DFT results

* Ga6P3SbAs2 (Cm): MACE-MPA-0 (machine-learned potential) (remark: without LO-TO splitting) maximum zone-center phonon frequency (no LO-TO splitting) 342 cm⁻¹
* Sc-Rh-Ni-Li compound ScRhNiLi (F-43m), on the lattice of ScRhNiZn: r²SCAN average nearest-neighbor distance ⟨dNN⟩ 2.637 Å, avg. NN distance at the Li site (8 neighbors) 2.637 Å